r²SCAN+rVV10 gives La4Sb2AsN2 (No. 12) a mean Bader basin volume V_Bader of La of 24.9 Å^3, a mean Bader basin volume V_Bader of Sb of 48.3 Å^3, a mean Bader basin volume V_Bader of As of 38.6 Å^3 and a mean Bader basin volume V_Bader of N of 16.7 Å^3.
r²SCAN+rVV10 gives AuGeTe2 (No. 25) a DOS at the Fermi level of 0.32 per eV per atom.
DFT (r2SCAN) predicts that LuBi3O6 (No. 148) has a Pugh's ratio B/G of 1.74, a longitudinal sound velocity of 3.47 km/s, a transverse speed of sound of 1.98 km/s, a mean acoustic wave velocity of 2.20 km/s, a Debye temperature θD of 255 K and a minimum lattice contribution to the thermal conductivity of 0.63 W/m·K.
r²SCAN+rVV10 predicts that TlCeAuSe3 (No. 63) has an Au 5d orbital occupancy per atom of 9.5, a normalized first moment of the occupied Au 5d projected density of states about the VBM of -3.87 eV, a Se 4p orbital occupancy per atom of 4.4 and a normalized first moment of the occupied Se 4p projected density of states about the VBM of -2.39 eV.